Computed values

Within harmonic transition-state theory on RPBE//rev-vdW-DF2, the elementary step CH2CNHC* + * → CH2CNC* + H* on Ru(0001) is found to have a log10 of the forward rate constant in s⁻¹ at 200 °C of 1.7, a log10 of the forward rate constant in s⁻¹ at 300 °C of 3.8, a log10 of the forward rate constant in s⁻¹ at 400 °C of 5.2 and a common logarithm of the rate constant of the back reaction in s⁻¹ per site, at 300 °C and unit coverages of 2.4.

the reaction Co(CH3NC(CH2)NCH3)* → Co* + CH3NC(CH2)NCH3* on Si-terminated CoSi2(111) was studied in optB88-vdW//rev-vdW-DF2 (remark: the same calculation in rev-vdW-DF2 missed its lab check; no saddle was found on the path), where its proposed-path barrier height above the adsorbed initial state equals 0.13 eV.

Within r2SCAN meta-GGA, an O atom (bonded to 1 Ga and 3 Zn; 1.80 Å from the defect) at interstitial H (charge -1; as a hydroxyl; nearest metals Zn at 2.3 Å, Ga at 2.4 Å, Zn at 2.6 Å, Ga at 2.7 Å and Zn at 2.7 Å) in a-InGaZnO4 (remark: such values missed their lab check; a learned potential made the glass; the structure isn't a minimum in HSE06; it may ionize in a larger cell; metals trap two of the electrons, and in HSE06 such forms are almost never as stable as charge +1; includes a lasting rearrangement of the glass) is found to have a C_Q (e²qQ/h) of ¹⁷O of -1.47 MHz and an electric-field-gradient (EFG) asymmetry η of 0.45.

Within rev-vdW-DF2, adsorbed CH3C(C)CH3 on Ir(111) is found to have a sum of net atomic Bader charges over the adsorbate of -0.24 e, a work function change upon adsorption at one adsorbate per 1.03 nm² of -0.75 eV and a largest harmonic frequency of the adsorbed species of 3003 1/cm.

The reaction BuSH → SBu* + H* (by S-H scission, opening one of the surface's Si-O bonds; BuSH = butanethiol) on amorphous SiO2 with 4.1 × 10¹⁴ F atoms/cm² (1.45 nm² supercell) was studied in optB88-vdW//r2SCAN+rVV10 (remark: r2SCAN+rVV10 missed its lab check on barriers; an unconfirmed saddle; one patch of a glass that a learned potential made; the slab has a lower form), where its activation barrier from the adsorbed state equals 1.74 eV and its transition-state level, with the zero of energy at the separated reactants equals 0.88 eV.

Within transition-state theory on rev-vdW-DF2//r2SCAN+rVV10, bis(cyclopentadienyl)ruthenium adsorbed on wurtzite CoO(0001) with 5.7 bridging OH per nm² (a model of native cobalt oxide) (1.40 nm² supercell) (remark: not checked against measurements; this method nearly closes the oxide's gap) is found to have an Arrhenius E_des for intact molecular desorption at 250 °C of 0.46 eV, a log10 k_des (k_des in s⁻¹) for desorption of the intact molecule at 150 °C of 10.8, a log10 k_des (k_des in s⁻¹) for desorption of the intact molecule at 250 °C of 11.9, a log10 k_des (k_des in s⁻¹) for desorption of the intact molecule at 350 °C of 12.6 and a log10 k_des (k_des in s⁻¹) for desorption of the intact molecule at 450 °C of 13.0.

C2H6/Si(100)-(2×1)-F (one F bonded to each dimer atom) (associative (non-dissociative) adsorption at 0.85 nm⁻²) was studied in r2SCAN+rVV10, where its adsorbate charge state from Bader charge analysis (net charge, electron gain negative) equals 0.02 e and its adsorption-induced vacuum level shift equals -0.16 eV.

O-doped wurtzite Al0.83Sc0.17N with O on 6.25% of anion sites and charge-compensating vacancies on 2.08% of cation sites (σ = 0, single SQS configuration, Al39Sc8N45O3) was studied in r2SCAN+rVV10, where its mean net Bader charge of Al equals 2.50 e, its mean net Bader charge of Sc equals 1.90 e, its mean net Bader charge of N equals -2.39 e and its mean net Bader charge of O equals -1.68 e.